{"compound": "Ca3Ag2Au", "space_group": "P4/mmm, no. 123", "method": "DFT-r2SCAN", "density of states at the Fermi level with spin-orbit coupling [per eV per atom]": 0.77}
{"compound": "RbTl(SH)2", "space_group": "I4/m, no. 87", "method": "r2SCAN shifted to the HSE06 gap", "lowest photon energy with direct absorption coefficient α_dir ≥ 1 μm⁻¹ [eV]": 3.00, "computed offset of the absorption onset above the band gap [eV]": 0.21, "lowest photon energy with direct absorption coefficient α_dir ≥ 10 μm⁻¹ [eV]": 3.81, "direct contribution to the absorption coefficient at 589 nm [per μm]": 0.00, "maximum theoretical PV efficiency for a 0.5-micrometer-thick absorber (direct absorption only) [%]": 4.6}
{"compound": "BaMg9Zn2", "space_group": "I4_1/amd, no. 141", "method": "DFT-r2SCAN", "worst-axis ρ0λ [×10⁻¹⁶ Ω m²]": 34.9}
{"compound": "Ca4MgIn3", "space_group": "R-3m, no. 166", "method": "DFT-r2SCAN", "remark": "metallic, and in good metals electrons carry most of the heat", "B/G": 1.58, "speed of sound (longitudinal) [km/s]": 4.12, "S-wave velocity VS [km/s]": 2.41, "average sound speed v_avg [km/s]": 2.68, "TD [K]": 260, "minimum lattice thermal conductivity [W m-1 K-1]": 0.53}